Calculated properties

monoclinic Zn2PaBr8 (C2/m) | r²SCAN+rVV10 | E_form -1.26 eV/atom
rhombohedral Na2TlAlF6 (R3) | HSE06 | calculated minimum direct band gap 6.24 eV | bandgap calculated with spin–orbit coupling (SOC) 5.87 eV | calculated E_g^dir (with SOC) 6.02 eV
tetragonal Hf2ZnGa (P4/mmm) | r²SCAN | mean atomic volume 17.9 Å3/atom
PrIr2B2 (Fddd) | r²SCAN | free-carrier plasma frequency 3.87 eV | square root of the mean-square Fermi velocity 4.55 ×10⁵ m/s | resistivity–mean free path product (ρλ) 16.3 ×10⁻¹⁶ Ω m² | lowest Drude plasma frequency 3.19 eV | highest plasma frequency ω_p in any direction 4.74 eV | product of resistivity and electron mean free path along the most favourable axis 11.7 ×10⁻¹⁶ Ω m²